r2SCAN+D3(BJ) gives monoclinic TaWMo<sub>2</sub>S<sub>8</sub> (#8) (-1.2% (100) biaxial strain) a DOS near E<sub>F</sub> (about ±0.4 eV) of 0.255 states/eV per atom, a strain energy per atom of 5.023 meV/atom and an avg. in-plane stress (+ = tension) of -3.576 GPa.
GLLB-SC gives triclinic vanadia (V<sub>2</sub>O<sub>5</sub>) (#2) (remark: doubtful) a m<sub>e</sub>* of 3.04 mₑ.
vdW-DF2 predicts that tetragonal Fe<sub>2</sub>GaSi (#123) has a DOS near E<sub>F</sub> (about ±0.2 eV) of 0.882 states/eV per atom, a mean carrier speed at the Fermi energy of 2.655 10⁵ m/s and a largest local magnetic moment (spin contribution) of 0.042 μ_B.
r²SCAN predicts that orthorhombic TiTaO<sub>4</sub> (#30) has a largest local magnetic moment (spin contribution) of 0.830 μ_B.
r²SCAN predicts that trigonal Mg<sub>6</sub>Rh<sub>2</sub>Pt (#164) (+2% biaxial strain in (0001), no Poisson relaxation) has an average nearest-neighbor distance of 2.671 Å, a minimum distance from Pt to its nearest neighbors of 2.545 Å and a maximum first-shell Pt–neighbour separation r<sub>max</sub> of 2.762 Å.
HSE predicts that Fe6AlGe (P-6m2) (spins ferromagnetic) has a theoretical bandgap energy of 0.00 eV.
GGA-PBEsol gives Al5GaNP3As2 (Pm) a B<sub>0</sub> of 87 GPa.
OFR2 gives tetragonal CoAu<sub>5</sub> (#123) a DOS near E<sub>F</sub> (about ±0.2 eV) of 0.402 states/eV per atom, a spin polarization ratio near the Fermi energy of -37.94 % and a largest local magnetic moment (spin contribution) of 1.895 μ_B.
PET-OMAD-S (machine-learned potential) predicts that tetragonal SrZn<sub>3</sub>Ga (#107) (-0.75% (110) biaxial strain) has a strain energy per atom of 0.644 meV/atom and an avg. in-plane stress (+ = tension) of -0.684 GPa.
AM05 predicts that Sn2SSe (P4/mmm) (on the lattice of Pb2SSe) has a theoretical bandgap energy of 0.00 eV.
HSE predicts that monoclinic Bi<sub>2</sub>InO<sub>4</sub>F (#12) (-1.6% (001) biaxial strain) has an onset of the high-absorption region (α ≥ 10/μm) of 4.443 eV, a reflectance (589 nm) of 15.89 %, a real part of the complex refractive index at 589 nm of 2.326, an imaginary part of the refractive index at 589 nm of 0.000, a real part of the complex refractive index at 193 nm of 2.471 and an imaginary part of the refractive index at 193 nm of 1.440.
r²SCAN predicts that BaPdRhGe2 (F222) (at 0.5 GPa) has a DOS near E<sub>F</sub> (about ±0.4 eV) of 0.521 states/eV per atom.
DFT-LDA gives rhombohedral Sb<sub>2</sub>S<sub>2</sub>Se (#166) (remark: doubtful: it relaxed to a cell whose proportions differ from the given one's by over 8%) a B<sub>0</sub> of 52 GPa.
SevenNet-0 (machine-learned potential) gives monoclinic lead orthogermanate (Pb<sub>2</sub>GeO<sub>4</sub>) (#14) a V/N of 16.9 Å³ per atom.
CHGNet 0.3.0 (machine-learned potential) predicts that tetragonal LaScAl<sub>2</sub>O<sub>6</sub> (#123) (pressurized to 3 GPa) has a V/N of 10.2 Å³ per atom.
r²SCAN gives RbYbSe2 (P63/mmc) (remark: 4f levels left out) a directionally averaged hole effective mass (harmonic mean) of 0.530 mₑ.